Computed values

1. one Hf atom on free-standing monolayer 1H-MoTe2 with two Te vacancies, one in each face and as close as they can be, at the transition state for passing through: r²SCAN+rVV10 (remark: the saddle is unconfirmed) magnitude of z relative to the sheet midplane 1.37 angstrom, Bader charge of Hf 1.24 e, atomic moment of hafnium by Hirshfeld analysis 0.11 μ_B, M_tot 0.0 μ_B, shortest Hf-Mo distance 2.67 angstrom, shortest Hf-Te distance 2.95 angstrom
2. rutile TiO2 (space group P42/mnm), Al on Ti's site next to Mg on Ti's site, charge 0, spin 1/2, about C1 symmetry, nucleus: Ti with 6 O at 1.80 to 2.11 Å, 3.93 Å from the atom with the most spin: r²SCAN on HSE06 geometries (remark: a lower, rearranged state exists; in a test radical the isotropic part was over 25% off the all-electron value) ⁴⁷Ti isotropic hyperfine coupling constant -1.19 MHz, axial component of the ⁴⁷Ti hyperfine tensor, (A∥ − a_iso)/2 -0.33 MHz
3. ordered Ga0.75Al0.25P (space group P-43m), Bi_{Ga} center, chemically ordered alloy: r²SCAN with HSE06 band edges ZPL position for electron capture by a center of charge +1 1.21 eV, Franck-Condon shift dFC for capture of an electron by a center of charge +1 0.17 eV, avg. phonon energy (e⁻ capture at q = +1) 41 meV, lower bound on the electron–phonon coupling strength (Huang–Rhys S) for electron capture at defect charge +1 4.2, classical activation energy for non-radiative electron capture by a centre of charge +1 1.56 eV, emission FWHM at room temperature for electron capture in charge state +1 0.24 eV
4. molybdenum (space group Im-3m), (100) cleavage with Mg replacing Mo atoms at the fracture plane, magnesium sheet concentration 2.52/nm², equivalent to 1 in every 4 primitive planar cells, neutral supercell, split at an interlayer distance of 1.58 Å: r2SCAN (remark: not checked against measurements; r2SCAN probably overstates the clean faces' magnetism) relaxed W_sep (total for the two surfaces) 5.88 J m-2